DFT results

- Mg diffusion in bulk hcp Ru: DFT-PBEsol (remark: the same calculation in r2SCAN missed its lab check) energy of substitutional Mg above the most favourable Mg configuration there 0.00 eV, energy difference between the substitutional Mg–vacancy pair on Ru sites and the most stable state of Mg there 2.73 eV